Task: estimate the r²SCAN with half a core hole result for an O atom (of a hydroxyl; neighbours Ga at 1.94 Å (which has 5 O), In at 2.29 Å (6 O), In at 2.62 Å (6 O); H at 0.972 Å; 0.97 Å from the defect) at interstitial H (charge +1; as a hydroxyl; nearest metals Ga at 2.5 Å, In at 2.7 Å, Ga at 2.9 Å, In at 3.1 Å and Zn at 3.1 Å) in a-InGaZnO$_{4}$ (cooling rate 3 K/ps) (remark: such values missed their lab check; a learned potential made the glass).
Answer: shift of the onset of the O K-edge absorption (relative to the same atom without the defect) 2.14 eV and shift of the centroid of the O K-edge absorption (relative to the same atom without the defect) 1.23 eV